First-principles data

Crystal & Symmetry & Method & Result \\
\hline
wurtzite gallium arsenide & - & DFT-LDA & lowest optical phonon at the zone centre (negative if imaginary) 56.55 cm⁻¹ \\
cubic MoC & Fm-3m & r2SCAN meta-GGA & bulk modulus 349 GPa \\